Computed values

When monoclinic Sr₂Sc₂O₅ (#12) (in the unit cell of Ba₂Sc₂O₅) is calculated with r²SCAN, the mean distance to the nearest neighbour is 2.138 Å and the mean distance from the Sr site to its 7 nearest neighbours is 2.794 Å.
When tetragonal KCoO₂ (#129) (ε_biax = +1% in the (001) plane) is calculated with B3LYP (remark: not the ground state), the lowest optical phonon at the zone centre (negative if imaginary) is 103.1 cm⁻¹.
When trigonal Cu₂Al₃ (#164) is calculated with optPBE-vdW (remark: without LO-TO splitting), the highest zone-center phonon is 329 cm-1.
When monoclinic CdZn₂S₃ (#9) (P = 8 GPa) is calculated with PBEsol+D3, the calculated smallest direct gap is 1.830 eV.
We ran WC on tetragonal NbZrAg (#107) and found that its density of states within about 0.2 eV of the Fermi level is 0.859 states/eV per atom and its mean Fermi velocity is 3.537 10⁵ m/s.
When tetragonal ordered W₀.₅Mo₂.₅Pt (#115) is calculated with PET-OMat-S (machine-learned potential), the bulk modulus is 252 GPa.
We ran GGA-PBEsol on hexagonal tungsten diarsenide (#181) (in the unit cell of TaAs₂) (remark: doubtful) and found that its density of states within about 0.2 eV of the Fermi level is 0.621 states/eV per atom.
We ran AM05 on LaPtGa3 (I4mm) and found that its volume is 19.6 Å³/atom.